When the reaction O-H* + InMe3 → O-InMe2* + CH4 (InMe3 = trimethylindium) at a full inhibitor layer of (dimethylamino)trimethylsilane (bound by SiMe3(NMe2) + H* → SiC3H9* + C2H7N; 2.8 per nm²), less one molecule per cell, on a-SiO2 with a surface OH coverage of 4.1 per nm² (lateral cell area: 1.45 nm²) is calculated with HSE06-D3(BJ)//r2SCAN+rVV10 (remark: not checked against measurements; one patch of a glass that a learned potential made; the slab has a lower form), the transition-state energy relative to the separated reactants is 0.09 eV, the transition-state energy relative to the adsorbed state is 0.81 eV, the TS energy on the inhibited surface relative to that on the uninhibited surface, each at its best site is 0.66 eV, the reaction energy before product desorption, relative to the separated reactants is -1.65 eV and the reaction energy including product desorption, relative to the separated reactants is -1.43 eV. When the reaction O-H* + MoOF4 → O-MoF4(OH)* on TiN(111) ending in a complete oxygen layer at the would-be nitrogen sites, with every third O atom bonded to H (lateral cell area: 0.93 nm²) is calculated with optB88-vdW//r2SCAN+rVV10 (remark: r2SCAN+rVV10 missed its lab check on barriers), the transition-state energy relative to the separated reactants is -1.11 eV.